crystal & case & functional & remark & signed height of the middle anion over the average metal z at s = 2.13 Å [Å] & signed height of the middle anion over the average metal z at s = 2.43 Å [Å] & signed height of the middle anion over the average metal z at s = 2.71 Å [Å] \\
\hline
α-In$_{2}$Se$_{3}$-structured In$_{2}$Te$_{3}$ single layer & fixed-cell uniform switching, beginning with the fourfold-coordinated metal underneath and the sixfold-coordinated one on top, s the path length in the coordinates of every atom & r2SCAN+rVV10 & not checked against measurements & 0.14 & 0.07 & 0.00 \\